Calculated properties

r2SCAN ΔSCF on r2SCAN+rVV10 geometries predicts that a Ti atom (in Cl3Ti; bonded to 3 Cl, and to 2 O of the surface) of the adsorbed product of the step O-H* + TiCl4 → O-TiCl3* + HCl on hydroxylated wurtzite ZnO(10-10) with 3.0 terminal OH, 3.0 bridging OH and 3.0 H2O per nm² (coverage 0.75 per nm²) (remark: its lab check passed, but had no case like this; its calibration, in a metal, may not carry over; the product may have lower forms; less sure, as electrons probably drifted into a level that the hole pulls down; less sure for a transition metal in a compound) has a Ti 2p3/2 binding energy (referenced to the vacuum level of the adsorbate-free surface, calibrated to one measured line) of 461.80 eV.

LAK on r2SCAN geometries predicts that an O atom (bonded to 3 In and 1 Zn at 2.07 to 2.31 Å) in amorphous In-Zn oxide (In:Zn = 1:2) (defect-free, quenched sample 5) (remark: such values missed their lab check; a learned potential made the glass) has a ¹⁷O quadrupole coupling C_Q (eQV_zz/h) of -2.33 MHz.

HISS predicts that a F-on-O substitution in sinoite (disilicon dinitride oxide) (net spin 1 μB at charge 0 and 0 μB at charge -1, in a metastable form at charge 0) (remark: one charge is never the lowest (negative U); it has rearranged away from the named sites; one vibration describes it poorly; from an extrapolated curve; such barriers missed their lab check, and real ones can be far lower) has a ΔE_b for hole capture, q = -1 (classical, from potential energy curves along the configuration coordinate) of 0.47 eV.

DD-RSH-CAM gives a Ta-on-Bi substitution in rhombohedral dibismuth tritelluride (space group R-3m) (remark: a charge may not be stable; this method missed its lab check on levels) a zero-phonon energy for hole capture at a centre of charge +1 of 0.41 eV, a reorganisation energy λ for hole capture by a centre of charge +1 of 0.11 eV, an emission maximum assuming radiative hole capture by a center of charge +1 of 0.30 eV and a 300 K emission peak width (FWHM) for capture of a VBM hole by the +1 charge state of 0.18 eV.

rev-vdW-DF2//r2SCAN+rVV10 predicts that the reaction GeH4(g) → GeH3* + H* (dissociative adsorption; GeH3 goes to the In atom and H to the P atom) at two bonded surface atoms (bare In and bare P) on clean (110) surface of InP (1.47 nm² cell) (remark: r2SCAN+rVV10 missed its lab check on barriers) has an activation barrier from the adsorbed state of 1.23 eV, an apparent barrier referenced to separated reactants of 0.92 eV, an E_a,rev of 1.27 eV and an overall energy barrier (largest rise from any state to a later one) of 1.23 eV.

DD-r2SCAN gives Pt on Si's site next to interstitial C in diamond cubic Si (space group Fd-3m) (net spin 0 μB at charge 0 and 1 μB at charge -1, in a metastable form at charge -1) (remark: the same atoms are lower as another defect; the spin is unsure) an offset ΔQ of the potential energy curve minima for charge states 0 and -1 of 0.97 amu^½ Å and a maximum atomic displacement between charge states 0 and -1 of 0.06 Å.

binary-encounter-Bethe (BEB) theory on G0W0 levels//ωB97X-D3(BJ) predicts that gaseous SiH2(NHMe2) (name: (dimethylamine)dihydridosilicon) (remark: not checked against measurements) has an ionization rate constant K_iz for Maxwellian electrons at T_e = 2 eV of 1.2e-15 m³/s, an ionization rate constant K_iz for Maxwellian electrons at T_e = 3 eV of 6.3e-15 m³/s, an ionization rate constant K_iz for Maxwellian electrons at T_e = 5 eV of 2.9e-14 m³/s and an ionization rate constant K_iz for Maxwellian electrons at T_e = 10 eV of 1.2e-13 m³/s.

r2SCAN+rVV10 gives the band of the O-H stretch of hydrogen-bonded OH bonded to Ru and Si (one mode per cell) at the reacting site before the step O-H* + O-Ru(C5H5)* → (O)2Ru* + CpH (earlier: RuCp2 binds at O-H and loses Cp as CpH) on a-SiO2 with 4.1 surface OH sites per nm² (1.5 nm² cell) (remark: such values missed their lab check in r2SCAN+rVV10; one small patch, and a learned potential made the glass) a harmonic wavenumber of 3362 cm-1 and a harmonic vibrational frequency upon H-to-D isotopic substitution of 2451 cm-1.